{"formula": "Fe2Pd2Pt", "sg": "Immm", "xc": "DFT-r2SCAN", "average net Bader charge per Fe atom [e]": 0.78, "average net Bader charge per Pd atom [e]": -0.35, "average net Bader charge per Pt atom [e]": -0.85}
{"formula": "AuN2SnTi4", "sg": "P-6m2", "xc": "DFT-r2SCAN", "average net Bader charge per Ti atom [e]": 1.50, "average net Bader charge per Au atom [e]": -1.24, "average net Bader charge per Sn atom [e]": -0.92, "average net Bader charge per N atom [e]": -1.93}
{"formula": "MnTiV", "sg": "Imma", "xc": "DFT-r2SCAN", "average net Bader charge per Ti atom [e]": 1.17, "average net Bader charge per V atom [e]": -0.07, "average net Bader charge per Mn atom [e]": -1.10}
{"formula": "MgRbScSe3", "sg": "P2_1/m", "xc": "r2SCAN+rVV10", "average net Bader charge per Rb atom [e]": 0.82, "average net Bader charge per Mg atom [e]": 1.63, "average net Bader charge per Sc atom [e]": 1.81, "average net Bader charge per Se atom [e]": -1.42}
{"formula": "Mg4Ga2N", "sg": "I41/amd", "xc": "DFT-r2SCAN", "average net Bader charge per Mg atom [e]": 1.61, "average net Bader charge per Ga atom [e]": -1.90, "average net Bader charge per N atom [e]": -2.62}
{"formula": "sulvanite-type Cu3S4Ta", "xc": "DFT-r2SCAN", "average net Bader charge per Cu atom [e]": 0.48, "average net Bader charge per Ta atom [e]": 1.86, "average net Bader charge per S atom [e]": -0.82}
{"formula": "Cl6Tl3Yb", "sg": "P2_1/c", "xc": "r2SCAN+rVV10", "average net Bader charge per Tl atom [e]": 0.77, "average net Bader charge per Yb atom [e]": 2.04, "average net Bader charge per Cl atom [e]": -0.72}
{"formula": "Au6Co3La14", "sg": "P3m1", "xc": "DFT-r2SCAN", "average net Bader charge per La atom [e]": 1.16, "average net Bader charge per Co atom [e]": -1.61, "average net Bader charge per Au atom [e]": -1.90}
{"formula": "B2 TaW", "xc": "DFT-r2SCAN", "average net Bader charge per Ta atom [e]": 0.70, "average net Bader charge per W atom [e]": -0.70}
{"formula": "AuBi2Rh", "sg": "P-3m1", "xc": "DFT-r2SCAN", "average net Bader charge per Rh atom [e]": -0.49, "average net Bader charge per Au atom [e]": -0.50, "average net Bader charge per Bi atom [e]": 0.50}
{"formula": "HfIn3NiRh2Zr2", "sg": "Amm2", "xc": "DFT-r2SCAN", "average net Bader charge per Hf atom [e]": 1.60, "average net Bader charge per Zr atom [e]": 1.56, "average net Bader charge per Ni atom [e]": -0.87, "average net Bader charge per Rh atom [e]": -1.67, "average net Bader charge per In atom [e]": -0.17}
{"formula": "GaMn", "sg": "C2/m", "xc": "DFT-r2SCAN", "average net Bader charge per Mn atom [e]": 0.31, "average net Bader charge per Ga atom [e]": -0.31}
{"formula": "Cu2Pt", "sg": "I4_1/amd", "xc": "DFT-r2SCAN", "average net Bader charge per Pt atom [e]": -0.55, "average net Bader charge per Cu atom [e]": 0.27}
{"formula": "HLiO3PTl", "sg": "C2", "xc": "r2SCAN+rVV10", "average net Bader charge per Li atom [e]": 0.90, "average net Bader charge per Tl atom [e]": 0.78, "average net Bader charge per H atom [e]": -0.61, "average net Bader charge per P atom [e]": 3.66, "average net Bader charge per O atom [e]": -1.58}
{"formula": "FHfN", "sg": "P2_1/c", "xc": "DFT-r2SCAN", "average net Bader charge per Hf atom [e]": 2.55, "average net Bader charge per N atom [e]": -1.73, "average net Bader charge per F atom [e]": -0.82}
{"formula": "FeRh2Si", "sg": "Cmcm", "xc": "DFT-r2SCAN", "average net Bader charge per Rh atom [e]": -0.78, "average net Bader charge per Fe atom [e]": 0.70, "average net Bader charge per Si atom [e]": 0.86}
{"formula": "AgCd2F8Tl", "sg": "Pmmm", "xc": "DFT-r2SCAN", "average net Bader charge per Tl atom [e]": 1.95, "average net Bader charge per Ag atom [e]": 0.84, "average net Bader charge per Cd atom [e]": 1.54, "average net Bader charge per F atom [e]": -0.73}
{"formula": "Mg2NiZn", "sg": "Imm2", "xc": "DFT-r2SCAN", "average net Bader charge per Mg atom [e]": 1.52, "average net Bader charge per Ni atom [e]": -1.85, "average net Bader charge per Zn atom [e]": -1.18}
{"formula": "C14H19BF2O3", "sg": "P-1", "xc": "r2SCAN+rVV10", "average net Bader charge per C atom [e]": 0.20, "average net Bader charge per H atom [e]": 0.02, "average net Bader charge per B atom [e]": 2.48, "average net Bader charge per O atom [e]": -1.29, "average net Bader charge per F atom [e]": -0.86}
{"formula": "orthorhombic ITl", "xc": "r2SCAN+rVV10", "average net Bader charge per Tl atom [e]": 0.58, "average net Bader charge per I atom [e]": -0.58}
{"formula": "GaNbO4", "sg": "I4_1md", "xc": "DFT-r2SCAN", "average net Bader charge per Ga atom [e]": 2.06, "average net Bader charge per Nb atom [e]": 2.92, "average net Bader charge per O atom [e]": -1.24}
{"formula": "HgLi3", "sg": "Fm-3m", "xc": "DFT-r2SCAN", "average net Bader charge per Li atom [e]": 0.85, "average net Bader charge per Hg atom [e]": -2.54}
{"formula": "KCuCl2F", "sg": "I4/mcm", "xc": "r2SCAN+U", "average net Bader charge per K atom [e]": 0.87, "average net Bader charge per Cu atom [e]": 1.21, "average net Bader charge per Cl atom [e]": -0.67, "average net Bader charge per F atom [e]": -0.74}
{"formula": "Er2Re3Si5", "sg": "P4/mnc", "xc": "DFT-r2SCAN", "average net Bader charge per Er atom [e]": 1.62, "average net Bader charge per Re atom [e]": -0.85, "average net Bader charge per Si atom [e]": -0.14}